First-principles data

Y$_3$Pd$_2$ in P4/mbm, (100) slab, 3.8 Å film
functional: MS-PBEl
remark: doubtful: it includes the strain energy of another functional's geometry
γ$_{surf}$: 1.22 J/m2